Simulation summary

formula, symmetry, theory, field gradient Vzz (Sr) [×10²¹ V/m²], field gradient's asymmetry (Sr), quadrupole coupling size (Sr) [MHz], highest NQR line (Sr) [MHz], field gradient Vzz (Co) [×10²¹ V/m²], field gradient's asymmetry (Co)
SrCo₄Si₆, No. 121, r2SCAN, 9.32, 0.00, 68.7, 11.5, -4.01, 0.93